DFT results

We ran r2SCAN meta-GGA on ZrNb7 (R-3m, no. 166) and found that its relative spread of the superconducting gap Δk across the Fermi surface in r2SCAN is 14 %, its r2SCAN superconducting coherence length in the clean limit is 7 nm, its intrinsic London penetration depth calculated with r²SCAN is 49 nm, its r2SCAN product λ⟨ω²⟩ of EPC constant and mean square phonon frequency is 390 meV² and its Allen-Dynes logarithmic average frequency ωln calculated with the r2SCAN functional is 9.6 meV.

We ran r2SCAN meta-GGA on Hf4S (P2/c, no. 13) and found that its relative spread of the superconducting gap Δk across the Fermi surface in r2SCAN is 45 %, its r2SCAN superconducting coherence length in the clean limit is 312 nm, its intrinsic London penetration depth calculated with r²SCAN is 93 nm, its λ⟨ω²⟩ is 105 meV² and its Allen-Dynes logarithmic average frequency ωln calculated with the r2SCAN functional is 11.0 meV.

When Sc6O5N (C2/m, no. 12) is calculated with r2SCAN meta-GGA, the relative spread of the superconducting gap Δk across the Fermi surface in r2SCAN is 57 %, the r2SCAN superconducting coherence length in the clean limit is 167 nm, the intrinsic London penetration depth calculated with r²SCAN is 46 nm, the r2SCAN product λ⟨ω²⟩ of EPC constant and mean square phonon frequency is 752 meV², the Allen-Dynes logarithmic average frequency ωln calculated with the r2SCAN functional is 34.0 meV and the Jd (clean limit) is 28 MA/cm².

When Zr6TiN6H2 (R3m, no. 160) is calculated with r2SCAN meta-GGA, the relative spread of the superconducting gap Δk across the Fermi surface in r2SCAN is 53 %, the r2SCAN superconducting coherence length in the clean limit is 92 nm, the London penetration depth λL in the clean limit is 50 nm, the r2SCAN product λ⟨ω²⟩ of EPC constant and mean square phonon frequency is 1100 meV² and the Allen-Dynes logarithmic average frequency ωln calculated with the r2SCAN functional is 30.4 meV.

When HfTi2TaN4 (P-3m1) is calculated with r2SCAN meta-GGA, the relative spread of the superconducting gap Δk across the Fermi surface in r2SCAN is 43 %, the r2SCAN superconducting coherence length in the clean limit is 98 nm, the London penetration depth λL in the clean limit is 70 nm, the r2SCAN product λ⟨ω²⟩ of EPC constant and mean square phonon frequency is 892 meV² and the Allen-Dynes logarithmic average frequency ωln calculated with the r2SCAN functional is 30.5 meV.

We ran r2SCAN meta-GGA on Ho2Cu2In (P4/mbm, no. 127) and found that its relative spread of the superconducting gap Δk across the Fermi surface in r2SCAN is 35 %, its r2SCAN superconducting coherence length in the clean limit is 238 nm, its intrinsic London penetration depth calculated with r²SCAN is 64 nm, its r2SCAN product λ⟨ω²⟩ of EPC constant and mean square phonon frequency is 84 meV² and its Allen-Dynes logarithmic average frequency ωln calculated with the r2SCAN functional is 10.2 meV.

When Na2Pt3Pb5 (Cmc21) is calculated with r2SCAN meta-GGA, the relative spread of the superconducting gap Δk across the Fermi surface in r2SCAN is 21 %, the coherence length ξ of the defect-free superconductor is 196 nm, the intrinsic London penetration depth calculated with r²SCAN is 74 nm, the r2SCAN product λ⟨ω²⟩ of EPC constant and mean square phonon frequency is 44 meV² and the Allen-Dynes logarithmic average frequency ωln calculated with the r2SCAN functional is 5.8 meV.

We ran r2SCAN meta-GGA on Cu4Se5S (Pmmn) and found that its relative spread of the superconducting gap Δk across the Fermi surface in r2SCAN is 34 %, its r2SCAN superconducting coherence length in the clean limit is 88 nm, its intrinsic London penetration depth calculated with r²SCAN is 84 nm, its λ⟨ω²⟩ is 136 meV² and its Allen-Dynes logarithmic average frequency ωln calculated with the r2SCAN functional is 10.0 meV.

When W9C4 (R32) is calculated with r2SCAN meta-GGA, the relative spread of the superconducting gap Δk across the Fermi surface in r2SCAN is 17 %, the r2SCAN superconducting coherence length in the clean limit is 88 nm, the intrinsic London penetration depth calculated with r²SCAN is 82 nm, the r2SCAN product λ⟨ω²⟩ of EPC constant and mean square phonon frequency is 528 meV² and the Allen-Dynes logarithmic average frequency ωln calculated with the r2SCAN functional is 17.5 meV.

We ran r2SCAN meta-GGA on hcp rhenium and found that its relative spread of the superconducting gap Δk across the Fermi surface in r2SCAN is 62 %, its r2SCAN superconducting coherence length in the clean limit is 80 nm, its intrinsic London penetration depth calculated with r²SCAN is 35 nm, its r2SCAN product λ⟨ω²⟩ of EPC constant and mean square phonon frequency is 201 meV² and its Allen–Dynes logarithmic average frequency is 13.7 meV.

When PdPb3Bi2 (P4/mmm) is calculated with r2SCAN meta-GGA, the relative spread of the superconducting gap Δk across the Fermi surface in r2SCAN is 30 %, the r2SCAN superconducting coherence length in the clean limit is 77 nm, the intrinsic London penetration depth calculated with r²SCAN is 47 nm, the r2SCAN product λ⟨ω²⟩ of EPC constant and mean square phonon frequency is 45 meV² and the Allen-Dynes logarithmic average frequency ωln calculated with the r2SCAN functional is 4.4 meV.

When Mo3C2 (Fddd, no. 70) is calculated with r2SCAN meta-GGA, the relative spread of the superconducting gap Δk across the Fermi surface in r2SCAN is 27 %, the r2SCAN superconducting coherence length in the clean limit is 13 nm, the intrinsic London penetration depth calculated with r²SCAN is 74 nm, the r2SCAN product λ⟨ω²⟩ of EPC constant and mean square phonon frequency is 935 meV² and the Allen-Dynes logarithmic average frequency ωln calculated with the r2SCAN functional is 19.0 meV.